Simulation summary

[r²SCAN+rVV10] orthorhombic silver metagermanate (Ag2GeO3) (Cmc2_1): net magnetic moment = 0.00 μB/atom
[r2SCAN] CrNiP2 (P63/mmc): net magnetic moment = 0.00 μB/atom
[HSE06] cubic Ag3NbSe2S2 (F-43m): net magnetic moment = 0.00 μB/atom
[r2SCAN] monoclinic Ac2GaAlO6 (P2_1/m): net magnetic moment = 0.00 μB/atom
[r2SCAN] perovskite zinc metagermanate (Pnma): net magnetic moment = 0.00 μB/atom
[r²SCAN+rVV10] AgPS3 (P42/mnm): net magnetic moment = 0.00 μB/atom
[r2SCAN] rhombohedral Rb2CaSbO3F3 (R3m): net magnetic moment = 0.00 μB/atom
[r²SCAN+rVV10] monoclinic CsBiTe2 (C2/c): net magnetic moment = 0.00 μB/atom
[r2SCAN] tetragonal LuCuHfS4 (P4_122): net magnetic moment = 0.00 μB/atom
[PBEsol] tetragonal LaTiN2 (P4/nmm): net magnetic moment = 0.00 μB/atom
[optB88-vdW] monoclinic LiAgVO3(OH) (P2_1): net magnetic moment = 0.00 μB/atom
[r2SCAN] rhombohedral Y6ZrN6F2 (R-3m): net magnetic moment = 0.00 μB/atom